[PBEsol] orthorhombic LiTlCl₂ (space group Cmcm, #63), -3% biaxial strain in the (010) plane: mean electronic dielectric constant ε∞ = 3.910, static refractive index n(0) averaged over directions = 1.977
[r²SCAN] rhombohedral BaCa₈P₆ (space group R3̄, #148): mean electronic dielectric constant ε∞ = 6.288, static refractive index n(0) averaged over directions = 2.508